First-principles data

r²SCAN gives Cl at the Sc site in the (111)-oriented Al₃Sc/TiN coincidence-lattice interface with Ti-terminated TiN (most stable site, one solute atom per 0.87 nm², matched at 1:4 surface cells, rotated by 0°, TiN strained by -3.4% and -3.4%) (remark: an idealized interface, with no sites tried inside the TiN) a shortest Cl-Ti distance from the solute of 2.36 Å, a shortest Cl-Al distance from the solute of 3.00 Å, a Cl solute charge from Bader analysis of -0.99 e, a Hirshfeld magnetic moment of the chlorine solute of 0.00 μ_B and a site volume of the Cl solute from Voronoi tessellation of 16.6 Å³.
LAK on r²SCAN geometries gives an O atom (bonded to 2 In, 1 Ga and 1 Zn; 3.57 Å from the defect) at an O vacancy holding two H (charge +2; as one H on metal and a hydroxyl; the missing O was bonded to 1 In, 1 Ga and 2 Zn; nearest metals Ga at 1.8 Å, Zn at 2.1 Å, In at 2.3 Å, Zn at 2.5 Å and Zn at 3.3 Å) in amorphous InGaZnO4 (cooled at 270 K/ps) (remark: such values missed their lab check; a learned potential made the glass) a C_Q(¹⁷O) of 2.28 MHz.